DFT results

| formula | system | functional | remark | result |
|---|---|---|---|---|
| an O vacancy near the interface of SiO2 on Si0.75Ge0.25(001) strained to Si | 2.0 Å into the amorphous SiO2 from interface 1, total charge 0, reaction: Si-Si + H2 → Si-H + H-Si | HISS + transition-state theory with a kT/h prefactor | one path at one site in one model; may include a change elsewhere in the stack; the reactants have a lower arrangement; not checked against measurements | log10 k_f (k_f in s⁻¹, ZPE-corrected) at 125 °C -11.0; log10 k_f (k_f in s⁻¹, ZPE-corrected) at 400 °C -1.0 |
| O vacancy near the interface of monoclinic HfO₂ with its (001) face on amorphous SiO₂ | 5.9 Å into the monoclinic HfO2 from interface 1, total charge +2, reaction: H in the O vacancy + H on a nearby anion → the vacancy + H2 | r2SCAN + transition-state theory with a kT/h prefactor | one path at one site in one model; the reactants have a lower arrangement; not checked against measurements | log10 k_f (k_f in s⁻¹, ZPE-corrected) at 125 °C 3.6; log10 k_f (k_f in s⁻¹, ZPE-corrected) at 400 °C 7.6 |
| Ga3≡N• dangling bond near the Si₃N₄/polar GaN interfaces | 0.9 Å into the GaN from interface 2, the N face, (000-1), of GaN against Si3N4, total charge 0, reaction: N-H + H′2 → N-H′ + HH′ | r2SCAN+rVV10 + transition-state theory with a kT/h prefactor | one path at one site in one model; not checked against measurements | log10 k_f (k_f in s⁻¹, ZPE-corrected) at 125 °C -13.1; log10 k_f (k_f in s⁻¹, ZPE-corrected) at 400 °C -2.3; log10(k_rev/s⁻¹) with zero-point energy correction at 125 °C -3.6; log10(k_rev/s⁻¹) with zero-point energy correction at 400 °C 3.4 |
| V_O near the a-La₂O₃/a-SiO₂ interface | 1.8 Å into the amorphous La2O3 from interface 1, total charge 0, reaction: the O vacancy + H2 → 2 H on its cations | r2SCAN + transition-state theory with a kT/h prefactor | one path at one site in one model; a lower spin state wasn't relaxed; not checked against measurements | log10 k_f (k_f in s⁻¹, ZPE-corrected) at 125 °C 10.5; log10 k_f (k_f in s⁻¹, ZPE-corrected) at 400 °C 11.7 |
| host-network oxygen near the interface of a-InGaZnO₄ covered by a-HfO₂ | 5.7 Å into the amorphous HfO2 from interface 1, total charge +1, reaction: O-H → H on another O, sought towards the channel's middle | HSE06 + transition-state theory with a kT/h prefactor | one path at one site in one model; an end point may not be fully relaxed; not checked against measurements | log10 k_f (k_f in s⁻¹, ZPE-corrected) at 125 °C 7.1; log10 k_f (k_f in s⁻¹, ZPE-corrected) at 400 °C 9.7 |
| an O vacancy near the interface of amorphous HfO2 on amorphous InGa3Zn2O8 | 2.5 Å into the amorphous InGa3Zn2O8 from interface 1, total charge +2, reaction: H in the O vacancy + H on a nearby anion → the vacancy + H2 | HISS + transition-state theory with a kT/h prefactor | one path at one site in one model; not checked against measurements | log10 k_f (k_f in s⁻¹, ZPE-corrected) at 125 °C 5.6; log10 k_f (k_f in s⁻¹, ZPE-corrected) at 400 °C 8.8; log10(k_rev/s⁻¹) with zero-point energy correction at 125 °C 10.7; log10(k_rev/s⁻¹) with zero-point energy correction at 400 °C 11.8 |
| Si DB backed by three Si atoms near the Si(001)/SiO₂ interface, interface model 3 | 0.8 Å into the Si from interface 2, total charge +1, reaction: Si-H + H in a bond of the channel → bare Si + H2 | HISS + transition-state theory with a kT/h prefactor | one path at one site in one model; the H2 is bound to the site; the reactants have a lower arrangement; the same calculation in HSE06 missed its lab check | log10 k_f (k_f in s⁻¹, ZPE-corrected) at 125 °C 1.2; log10 k_f (k_f in s⁻¹, ZPE-corrected) at 400 °C 6.2 |
| threefold-coordinated Si atom bonded to two Si and one O, close to the interface of HfO₂/SiO₂ on Si(001) | 0.5 Å into the Si from interface 4, the lower (001) face of Si against SiO2, total charge -1, reaction: Si-H + H in a bond of the channel → bare Si + H2 | HISS + transition-state theory with a kT/h prefactor | one path at one site in one model; the bonds that change differ from those named; the same calculation in HSE06 missed its lab check | log10 k_f (k_f in s⁻¹, ZPE-corrected) at 125 °C -8.0; log10 k_f (k_f in s⁻¹, ZPE-corrected) at 400 °C 0.8 |
| C dangling bond (three Si back bonds) near the interface of SiO₂ with the polar faces of 4H-SiC | 0.8 Å into the 4H-SiC from interface 2, the C face, (000-1), of 4H-SiC against SiO2, total charge 0, reaction: C-H + HF → C-F + H2 | r2SCAN+rVV10 + transition-state theory with a kT/h prefactor | one path at one site in one model; not checked against measurements | log10 k_f (k_f in s⁻¹, ZPE-corrected) at 125 °C -50.7; log10 k_f (k_f in s⁻¹, ZPE-corrected) at 400 °C -24.5; log10(k_rev/s⁻¹) with zero-point energy correction at 125 °C -25.8; log10(k_rev/s⁻¹) with zero-point energy correction at 400 °C -9.8 |
| Si2=N• dangling bond near the Si₃N₄/Si(001) interface | 0.1 Å into the amorphous Si3N4 from interface 1, total charge +1, reaction: N-H → bare N + H in a nearby bond | HISS + transition-state theory with a kT/h prefactor | one path at one site in one model; a carrier stays in the bands, so the reacting atoms have another charge; not checked against measurements | log10 k_f (k_f in s⁻¹, ZPE-corrected) at 125 °C -19.9; log10 k_f (k_f in s⁻¹, ZPE-corrected) at 400 °C -6.3; log10(k_rev/s⁻¹) with zero-point energy correction at 125 °C 1.7; log10(k_rev/s⁻¹) with zero-point energy correction at 400 °C 6.5 |
| regular O atom near the interface between a-Al₂O₃ and the bixbyite-structure In₂O₃(001) beneath it | 1.2 Å into the amorphous Al2O3 from interface 1, total charge +1, reaction: O-H → H on another O, sought towards the channel's middle | r2SCAN + transition-state theory with a kT/h prefactor | one path at one site in one model; not checked against measurements | log10 k_f (k_f in s⁻¹, ZPE-corrected) at 125 °C -1.7; log10 k_f (k_f in s⁻¹, ZPE-corrected) at 400 °C 4.5 |
| a regular O atom near the interface of amorphous Al2O3 on amorphous InGa3Zn2O8 | 0.8 Å into the amorphous InGa3Zn2O8 from interface 2, total charge +1, reaction: O-H → H on another O, sought towards the channel's middle | r2SCAN + transition-state theory with a kT/h prefactor | one path at one site in one model; an end point may not be fully relaxed; a higher saddle may be missing; the path dips below its start; the reactants have a lower arrangement; not checked against measurements | log10 k_f (k_f in s⁻¹, ZPE-corrected) at 125 °C 10.3; log10 k_f (k_f in s⁻¹, ZPE-corrected) at 400 °C 11.6 |